Calculated properties

DFT-PBE run on Re (space group P63/mmc), neutral Re vacancy (site 2 of 2), 36-atom cell finished: mean outward shift of the defect site's first shell of neighbours = -0.016 Å, largest shift of a host atom = 0.042 Å
DFT-PBE run on Pb3ZrTi2O9 (space group Cmm2, orthorhombic), V_O⁰ center (next to 1 Ti), 30-atom cell finished: mean outward shift of the defect site's first shell of neighbours = 0.127 Å, largest shift of a host atom = 0.356 Å
DFT-PBEsol run on CoNi2Si6 (space group Immm, orthorhombic), V_Ni⁰ center, 36-atom cell finished: mean outward shift of the defect site's first shell of neighbours = -0.111 Å, largest shift of a host atom = 0.127 Å
DFT-PBEsol run on LaPtSb (space group F-43m), neutral La vacancy, 24-atom cell finished: mean outward shift of the defect site's first shell of neighbours = -0.074 Å, largest shift of a host atom = 0.129 Å
DFT-PBEsol run on In2Al3P2As3 (space group R3m), neutral P-on-As antisite (site 2 of 3), 30-atom cell finished: mean outward shift of the defect site's first shell of neighbours = -0.062 Å, largest shift of a host atom = 0.063 Å
DFT-PBEsol run on GaAl2B3N6 (space group Cm, monoclinic), V_B⁰ center (site 2 of 3), 36-atom cell finished: mean outward shift of the defect site's first shell of neighbours = 0.328 Å, largest shift of a host atom = 0.376 Å
DFT-PBEsol run on K2ClBr (space group R-3m), neutral Br vacancy, 28-atom cell finished: mean outward shift of the defect site's first shell of neighbours = -0.005 Å, largest shift of a host atom = 0.006 Å
DFT-PBEsol run on AgCuAl2 (space group Pmmm, orthorhombic), V_Ag⁰ center, 32-atom cell finished: mean outward shift of the defect site's first shell of neighbours = -0.059 Å, largest shift of a host atom = 0.145 Å